Calculations on monoclinic Ge6Si3Sn7 (space group Pm) with PBEsol yield a V/N of 27 Å³/atom. Calculations on orthorhombic Ta2V3 (space group Fmmm) with HSE12s yield a density of electronic states g(E) within roughly 0.2 eV on either side of the Fermi level of 0.981 states/eV per atom. Calculations on tetragonal MgTe2Zn (space group I-42d) with r2SCAN yield an a of 6.313 angstrom, a unit cell dimension c of 12.50 angstrom, a mass density of 4.599 g/cm3, an avg. NN distance rNN of 2.693 angstrom and a mean Mg–neighbor distance (4 nearest neighbors) of 2.793 angstrom. With MACE-MPA-0 (machine-learned potential), we obtain for cubic Ag2CuLa (space group F-43m) a V/N of 22 Å³/atom. With rigid-ion Morse (force field), we obtain for Sr3MgO4 (space group Cmmm) a V/N of 15 Å³/atom. Calculations on rhombohedral Ge2Pb2STe3 (space group R3m) with r2SCAN yield a mass density of 6.814 g/cm3, an avg. NN distance rNN of 2.902 angstrom, an a of 4.290 angstrom, a unit cell dimension c of 44.70 angstrom and an average distance from the Pb site to its first coordination shell of 3.128 angstrom. Calculations on ScLaAl2Si2 (space group P-3m1) with PBEsol yield a ρ(300 K) of 27 micro-ohm cm. With PBEsol, we obtain for orthorhombic BrCl3HgNa2 (space group Amm2) an ω_max(Γ) of the simulation cell of 197.5 1/cm and an energy relative to the composition-weighted average of Na2HgBr4 and Na2HgCl4 in their Cmmm forms of -8.030 meV atom⁻¹. Calculations on rhombohedral Ca2Ir3Si (space group R-3m) with r2SCAN yield a ρph(300 K) in the ab plane of 89.97 micro-ohm cm, a ρc (phonon-limited, 300 K) of 51.13 micro-ohm cm, a dimensionless electron–phonon coupling λel-ph of 1.072 and an electron mean free path (EMFP) at 300 K of 2.809 nm. With TM, we obtain for orthorhombic GaInS2 (space group Pmn2_1) a mh* (harmonic average over directions) of 0.826 m_e. Calculations on monoclinic GaInSSe2 (space group Cc) (under biaxial strain of -1.5% in the (010) plane) with PBEsol yield a V/N of 25 Å³/atom. With LDA, we obtain for monoclinic AsCs2PZn2 (space group C2/m) a formation energy from the elements of -0.4 eV per atom.